Computed values

clean copper (111) surface, reaction [CH3O3S]* + Ru(tmm)(CO)3 → [CH3O3S]Ru(tmm)(CO)2* + CO (Ru(tmm)(CO)3 = tricarbonyl(trimethylenemethane)ruthenium) at a full inhibitor layer of methanesulfonic acid (bound by MeSO3H → CH3SO3* + ½ H2; 5.4 per nm²), less one molecule per cell,, A = 1.48 nm² per cell by r2SCAN+rVV10 (remark: the reference layer relaxed to a lower form) => partial charge of the reacting O atom at the transition state from Bader analysis -1.39 e, partial charge of the reacting Ru atom at the transition state from Bader analysis 0.88 e, partial charge of the reacting C atom at the transition state from Bader analysis 1.15 e
a-Ta₂O₅ (4.7 OH/nm²), reaction Ru(tmm)(CO)3 → Ru(tmm)(CO)2* + CO (Ru(tmm)(CO)3 = tricarbonyl(trimethylenemethane)ruthenium) at a full inhibitor layer of butanethiol (bound by BuSH + OH* → C4H9S* + H2O; 3.1 per nm²), less one molecule per cell,, A = 1.27 nm² per cell by optB88-vdW//r2SCAN+rVV10 (remark: not checked against measurements; an unconfirmed saddle; one patch of a glass that a learned potential made; the slab has a lower form) => ΔE‡ relative to the separated reactants 0.94 eV, E_TS − E_IS, with the adsorbed state as initial state (IS) 2.19 eV, transition-state energy difference between the inhibited and uninhibited surfaces (inhibited − uninhibited, each at its best site) 0.40 eV
gaseous Zr(C15H27NSi)(C5H5)(Me) (C15H27NSi has SMILES Cc1c(C)c(C)[c-]([Si](C)(C)[N-]C(C)(C)C)c1C), from the crystal with space group Pna21, 4 formula units per primitive cell, an ordered model of a disordered crystal by rev-vdW-DF2 => permanent dipole moment 1.69 D, mean bond length ⟨d(Zr–N)⟩ 2.151 Å, mean bond length ⟨d(Zr–C)⟩ 2.531 Å
rutile O₂Ti in P4₂/mnm, tetragonal, H interstitial (Hᵢ), charge +1, atom: Ti with 6 O at 1.86 to 2.11 Å and 1 H at 2.37 Å, 2.4 Å from the defect by r²SCAN => ground-state partial charge on titanium from Bader analysis 2.32 e, change in Ti Bader charge relative to the perfect crystal -0.02 e
surface reaction CH₂C* + O* ⟶ CHC* + OH* on the Mo(111) slab by rev-vdW-DF2 (remark: this method missed its lab check) => E_a relative to separately adsorbed reactants 0.92 eV
Al(111) surface carrying 1.2 adsorbed oxygen atoms per nm², with no termination before adsorption, removal of one surface atom as Al(g), surface area of 0.83 nm² per cell by RPBE//r2SCAN+rVV10 (remark: not checked against measurements; an upper bound) => energy of removal at the most favourable site found, using surface ligands where any are needed 3.99 eV
perovskite SrTiO3 with 1 Zn for Ti and 2 La for Sr in 8 formula units, lowest arrangement found, stress-free, space group P1 by DD-PBE0 on r2SCAN+rVV10 geometries (remark: not checked against measurements) => calculated band-gap energy 3.19 eV
krypton–strontium neutral-atom pair in isolation, lowest-lying state found, measured from the free-atom dissociation limit by scalar-relativistic LDA (remark: not checked against measurements) => pair potential V(r) at r = 0.3 Å 8678.3 eV, pair potential V(r) at r = 0.35 Å 5847.9 eV, pair potential V(r) at r = 0.4 Å 4051.0 eV, pair potential V(r) at r = 0.45 Å 2927.9 eV, pair potential V(r) at r = 0.5 Å 2180.6 eV, pair potential V(r) at r = 0.6 Å 1171.2 eV
amorphous In-Zn-O with In:Zn = 1:5, Zn atom (bonded to 5 O; to 4 O without the defect; 2.57 Å from the defect) at interstitial H (charge +1; as a hydroxyl; nearest metals Zn at 2.4 Å, Zn at 2.5 Å, Zn at 2.6 Å, Zn at 2.6 Å and Zn at 2.7 Å) by LAK on r2SCAN geometries (remark: such values missed their lab check; a learned potential made the glass; includes a lasting rearrangement of the glass) => ⁶⁷Zn NQCC (C_Q) -13.1 MHz
aqueous conversion of [In(HSO4)(H2O)5]²⁺ (octahedral, singlet, ligand bound by 1 sulfuryl O, protonated at sulfuryl O) to [In(HSO4)(H2O)6]²⁺ (capped trigonal prismatic, singlet, ligand bound by 1 sulfuryl O, protonated at sulfuryl O), balanced by liquid water; ligand, in any protonation state: sulfate by PBE0-D3(BJ)/SMD//B3LYP-D4 with no outer waters (remark: not checked against measurements) => standard Gibbs energy change (ΔG°, 25 °C) 22.3 kJ mol⁻¹
L12 NbZn3 in Pm-3m, r2SCAN structure by PBEsol + Boltzmann transport with a constant mean free path (remark: not checked against measurements) => three-axis-averaged transverse orbital Δρ/ρ(0) at Bℓ = 100 T nm (ℓ the mean free path) 0.58 %, three-axis-averaged transverse orbital Δρ/ρ(0) at Bℓ = 1000 T nm (ℓ the mean free path) 21 %, three-axis-averaged longitudinal orbital magnetoresistance at Bλ = 100 T·nm 0.19 %, three-axis-averaged longitudinal orbital magnetoresistance at Bλ = 1000 T·nm 4.7 %
monoclinic ZrO₂, space group P21/c, doped with thulium (18.8% of cation sites) and containing 4.69% compensating oxygen vacancies, stress-free, Zr₂₆Tm₆O₆₁ SQS supercell, one configuration by r2SCAN+rVV10 (remark: not checked against measurements; the monoclinic phase is strongly distorted) => average high-frequency dielectric constant ε_∞ 4.65
Cu substituting for one Ru atom at a depth of 4.2 Å in Al/Ru-terminated RuAl(110) by BEEF-vdW on rescaled rev-vdW-DF2 geometries (remark: the same calculation in rev-vdW-DF2 missed its lab check on pure metals) => energy to replace one ruthenium atom with copper using the elemental solids as reservoirs 0.38 eV
an isolated pair of neutral N and Pd atoms, lowest electronic state found, spin-unrestricted by scalar-relativistic r2SCAN => ⟨S**2⟩ at r = 1 Å 0.75, ⟨S**2⟩ at r = 1.1 Å 3.75, ⟨S**2⟩ at r = 1.2 Å 3.76, ⟨S**2⟩ at r = 1.3 Å 3.76, ⟨S**2⟩ at r = 1.4 Å 3.76, ⟨S**2⟩ at r = 1.5 Å 3.76
the gas-phase reaction Ti(CH2Ph)Cl3 → TiCl3 + CH2Ph by ωB97M-V//PBE0-D3(BJ) (remark: unsure, as CCSD(T) disagrees) => enthalpy of bond dissociation at 298 K 162.3 kJ mol⁻¹, Gibbs free energy change of the reaction at 298 K and 1 bar 110 kJ mol⁻¹, Gibbs free energy change of the reaction at 500 K and 1 bar 71 kJ mol⁻¹, Gibbs free energy change of the reaction at 700 K and 1 bar 34 kJ mol⁻¹
adsorbate-free GaP(110), reaction Al(CH3)3(g) → Al(CH3)2* + CH3* (dissociative adsorption; Al(CH3)2 goes to the P atom and CH3 to the Ga atom) at two bonded surface atoms (bare Ga and bare P), in-plane supercell area of 1.25 nm² by transition-state theory on HSE06-D3(BJ)//r2SCAN+rVV10 (remark: r2SCAN+rVV10 missed its lab check on barriers) => log10(k/s⁻¹) from the adsorbed state at 400 °C 12.2, log10(k/s⁻¹) from the adsorbed state at 550 °C 12.3, log10(k/s⁻¹) from the adsorbed state at 700 °C 12.4
dissociative attachment process e + TaOCl → O + TaCl⁻ in the gas phase by PBE0-D3(BJ)//ωB97X-D3(BJ) (remark: not checked against measurements; a ground state's spin is unsure; lacks the spin-orbit correction) => thermochemical onset at 0 K 6.96 eV
Si(100)-(2×1), with one H on each dimer atom, etch step (*Si)2(*SiH)SiH + HF(g) → (*Si)2(*SiH)SiF + H2(g) (HF replacing H), 1.18 nm² cell by transition-state theory on r2SCAN+rVV10 (remark: this method missed its lab check on barriers) => log10 of the rate in s⁻¹ at which a free site reacts over the barrier with the gas at 1 Torr, 25 °C -14.4, log10 of the rate in s⁻¹ at which a free site reacts over the barrier with the gas at 1 Torr, 250 °C -6.8, log10 of the rate in s⁻¹ at which a free site reacts over the barrier with the gas at 1 Torr, 600 °C -2.6, log10(k/s⁻¹) from the adsorbed state at 25 °C -8.8, log10(k/s⁻¹) from the adsorbed state at 250 °C 0.2
anatase cell of 16 TiO₂ units in which gadolinium replaces 2 of the titanium atoms and 1 oxygen atom is missing, relaxed to zero stress, lowest-energy configuration sampled, SG P1 by r2SCAN+rVV10 (remark: not checked against measurements; the anatase cell is probably only metastable; 4f levels left out) => O contribution to the valence band maximum 0.94, relative contribution of Ti orbitals to the CB edge 0.96
tetragonal Al-Ti compound Al₃Ti(112) in I4/mmm, tetragonal, axes: 3.8 × 3.8 × 8.6 Å by r2SCAN+rVV10//rev-vdW-DF2 (remark: not checked against measurements) => surface energy γ 1.80 J/m²
one NH3 molecule on free-standing monolayer h-BN with a ten-atom hole (two fused rings) whose 8 rim atoms each carry one H, the relaxed defect's two sides differ, and one is called the upper by r2SCAN+rVV10 (remark: r2SCAN+rVV10 missed its lab check on the few such cases measured) => adsorption energy (in its physisorption well on the upper side, negative if bound) -0.330 eV
HCO* dissociation to CO* and H* on C54-phase TiSi₂(131) with mixed Si/Ti termination (indexed with a < b < c) by optB88-vdW//rev-vdW-DF2 (remark: the same calculation in rev-vdW-DF2 missed its lab check) => activation energy from the adsorbed reactant 0.69 eV
bare cubic TaN(100), distorted, N atom (bonded to H and 2 Si, and to Ta of the surface) of intact adsorbed SiMe3(NHSiMe3), coverage 0.65 per nm² by r2SCAN ΔSCF on r2SCAN+rVV10 geometries (remark: its lab check passed, but had no case like this; the thin slab distorts; the surface is metastable, as it has a lower form; the slab is probably too thin, so it may be 0.4 eV off; at best metastable, as a reacted form is lower) => N 1s core-level shift excluding final-state screening, relative to the same line of the substrate -0.07 eV
intermediate in the aqueous cleavage of the Si-H bond of Si(GeH3)2(SiH3)-H (a cluster model of SiGe) by HF2⁻, 3 further explicit waters, etchant at 1 mol/L, associative path; at this point: adduct by ωB97M-V/SMD//B3LYP-D4 => Wiberg bond order between the central Si and the leaving H 0.91, intrinsic atomic orbital (IAO) charge on the Si center 0.46 e, charge of the departing H atom in the intrinsic atomic orbital basis -0.15 e, WBI(Si–F, new bond) 0.30